Computed values

Compound & Space group & Case & Functional & Result \\
\hline
CoCuTe4 & P21/c & -1.5% biaxial strain in the (001) plane & PW91 & electronic density of states near the Fermi level (within about 0.4 eV) 0.446 states/eV per atom; elastic strain energy 4.617 meV atom⁻¹; mean in-plane stress σ∥ (positive = tensile) -2.236 GPa \\
SrZrRu₆Si₄ & P6/mmm & 2 GPa & DFT (PBE) & electronic density of states near the Fermi level (within about 0.4 eV) 0.829 states/eV per atom \\
Zr₂SeTe₃ & P3m1 & +1.2% axial strain in the [11̄00] direction & rVV10 & electronic density of states near the Fermi level (within about 0.4 eV) 0.417 states/eV per atom; elastic strain energy 0.994 meV atom⁻¹; uniaxial stress (tension positive) 0.829 GPa \\
IrPtCo2Cu2 & P3m1 & - & DFT-LDA & electronic density of states near the Fermi level (within about 0.4 eV) 1.048 states/eV per atom; DOS spin polarization near EF -41.90 %; largest on-site spin moment 1.678 μB \\